First-principles data

Within rev-vdW-DF2, Ge2SeTe (P21/m) (remark: doubtful: the gap is so narrow that the bands may be inverted) is found to have a harmonic mean of the directional hole effective masses of 0.126 m_e.
A sheet of ZrNCl (R-3m) (2 layers) was studied in LDA, where its harmonic mean of the directional hole effective masses equals 1.598 m_e.
Sn3PtSe8 (C2/m) was studied in LDA, where its harmonic mean of the directional hole effective masses equals 0.282 m_e.
YLuO$_{3}$ (C2/m, no. 12) was studied in r²SCAN, where its harmonic mean of the directional hole effective masses equals 0.987 m_e, its highest Gamma-point phonon wavenumber of the calculated cell equals 614.6 1/cm and its enthalpy of mixing ΔH$_{mix}$ from the P$\bar{3}$m1 end members Y$_{2}$O$_{3}$ and Lu$_{2}$O$_{3}$ equals 2.437 meV atom⁻¹.
InGaScAlO$_{6}$ (R3, no. 146) was studied in PBEsol (remark: doubtful), where its harmonic mean of the directional hole effective masses equals 3.008 m_e.
Within rev-vdW-DF2, a freestanding sheet of δ-gallium selenide (P6$_{3}$mc, no. 186) (2-layer slab) is found to have a harmonic mean of the directional hole effective masses of 2.001 m_e.
Sc$_{2}$GeSiO$_{7}$ (Cm, no. 8) was studied in optB86b-vdW (remark: doubtful), where its harmonic mean of the directional hole effective masses equals 2.862 m_e.
BaSrAu$_{4}$O$_{8}$ (I$\bar{4}$, no. 82) was studied in LDA (remark: doubtful), where its harmonic mean of the directional hole effective masses equals 2.680 m_e.
LuGaAl6O12 (R3) was studied in PBE, where its harmonic mean of the directional hole effective masses equals 3.663 m_e and its enthalpy of mixing ΔH$_{mix}$ from the R$\bar{3}$ end members GaAl$_{3}$O$_{6}$ and LuAl$_{3}$O$_{6}$ equals 1.087 meV atom⁻¹.
Na$_{3}$LiO$_{2}$ (Pn$\bar{3}$m, no. 224) was studied in PBE (remark: doubtful), where its harmonic mean of the directional hole effective masses equals 1.503 m_e.
yttrium tantalate (YTaO$_{4}$) (P2$_{1}$, no. 4) was studied in PBE, where its harmonic mean of the directional hole effective masses equals 1.930 m_e.
Within PBE, NaLiSi$_{4}$N$_{6}$ (Cm, no. 8) is found to have a harmonic mean of the directional hole effective masses of 2.420 m_e and an enthalpy of mixing ΔH$_{mix}$ from the Cmc21 end members NaSi$_{2}$N$_{3}$ and LiSi$_{2}$N$_{3}$ of 12.21 meV atom⁻¹.
A freestanding sheet of BiSbSe$_{2}$Te (R$\bar{3}$m, no. 166) (2-layer slab) was studied in PBE+D3(BJ), where its harmonic mean of the directional hole effective masses equals 0.306 m_e.
Sc$_{2}$InGaO$_{6}$ (R3, no. 146) was studied in LDA (remark: doubtful), where its harmonic mean of the directional hole effective masses equals 1.465 m_e.
Within PBEsol, Al$_{6}$AsP$_{3}$Sb$_{2}$ (C2, no. 5) (remark: doubtful) is found to have a harmonic mean of the directional hole effective masses of 0.257 m_e.
Within rSCAN, InGaAlAs$_{3}$ (P3m1, no. 156) is found to have a harmonic mean of the directional hole effective masses of 0.131 m_e.
Within PBEsol, Sc$_{3}$Al$_{2}$N$_{5}$ (C2/m, no. 12) is found to have a harmonic mean of the directional hole effective masses of 0.420 m_e.
Li$_{3}$InCo$_{2}$O$_{6}$ (C2/m, no. 12) was studied in revPBE (remark: doubtful), where its harmonic mean of the directional hole effective masses equals 4.243 m_e.
Sn2Ge2SeS2Te (Pm) was studied in rSCAN, where its harmonic mean of the directional hole effective masses equals 0.570 m_e.
Within r²SCAN, LaBiAl$_{2}$O$_{6}$ (P4/mmm, no. 123) is found to have a harmonic mean of the directional hole effective masses of 1.156 m_e and an enthalpy of mixing ΔH$_{mix}$ from the Pm$\bar{3}$m end members LaAlO$_{3}$ and BiAlO$_{3}$ of -2.651 meV atom⁻¹.
Ga$_{4}$B$_{2}$Sb$_{3}$P$_{3}$ (P1, no. 1) was studied in r²SCAN (remark: doubtful: the gap is so narrow that the bands may be inverted), where its harmonic mean of the directional hole effective masses equals 0.185 m_e.
Within PBE+D3, Ga2TeSe (P3m1) is found to have a harmonic mean of the directional hole effective masses of 0.234 m_e.
Sb2SSeTe (R3m, no. 160) was studied in PBE+D3(BJ), where its harmonic mean of the directional hole effective masses equals 0.205 m_e, its shear modulus (VRH average) equals 24.83 GPa, its VRH Young's modulus equals 61.48 GPa, its elastic constant C$_{11}$ equals 86.94 GPa and its elastic constant C$_{12}$ equals 27.72 GPa.
Mg$_{3}$SiGe$_{2}$N$_{3}$P$_{3}$ (P31m, no. 157) was studied in optB88-vdW, where its harmonic mean of the directional hole effective masses equals 0.358 m_e.